DFT results

Ir4Ge5 in P21/m by DFT (r2SCAN) -> formation energy -0.30 eV per atom
Ru1 Sc1 Ta2 in No. 71 by DFT (r2SCAN) -> formation energy -0.27 eV per atom
Br4 In3 K1 in No. 13 by r²SCAN+rVV10 -> formation energy -1.01 eV per atom
Bi4 Ni1 Pt1 in No. 14 by r²SCAN+rVV10 -> formation energy -0.11 eV per atom
K3AuPb4 in Pmmn by DFT (r2SCAN) -> formation energy -0.36 eV per atom
Al1 Pd6 Zr1 in No. 123 by DFT (r2SCAN) -> formation energy -0.76 eV per atom
Br4 V1 in No. 111 by r²SCAN+U+rVV10 -> formation energy -0.76 eV per atom
C25H20Cl4O8S4Si in No. 82 by r²SCAN+rVV10 -> formation energy -0.19 eV per atom
Ba1 Cl4 Li1 Rb1 in No. 11 by r²SCAN+rVV10 -> formation energy -2.53 eV per atom
Tutton salt K2Mg(SeO4)2·6H2O by DFT (r2SCAN) -> formation energy -1.28 eV per atom
Cs2TlSc3F12 in R-3m by DFT (r2SCAN) -> formation energy -3.75 eV per atom
Co1 O2 in No. 8 by r²SCAN+U+rVV10 -> formation energy -0.81 eV per atom